Calculated properties

2×1-reconstructed Si(100) slab with both atoms of every dimer singly H-terminated, surface Si atom (bonded to 2 Si, and to 2 F of the adsorbate; level with the adsorbate-free surface's top heavy atom) beside reacted SF6 (split into F4S (with no bond to the surface) and 2 × F (on Si)), coverage 0.85 per nm² by r2SCAN+rVV10 (remark: other products may be lower) => shortest bond length Si-Si 2.33 Å, longest bond length Si-Si 2.35 Å, shortest bond length Si-F (to the adsorbate) 1.60 Å, longest bond length Si-F (to the adsorbate) 1.61 Å